Calculated properties

tetragonal Fe₂CoPd₉ [P4/mmm, No. 123], Ni(Co) defect, sublattice concentration 1/4; r2SCAN+rVV10 (remark: doubtful: the run may have ended in a false, metastable or unconverged electronic or spin state); DOS near E_F (about ±0.4 eV) 0.736 states/eV per atom; spin polarisation of the electronic states near the Fermi level -41.89 %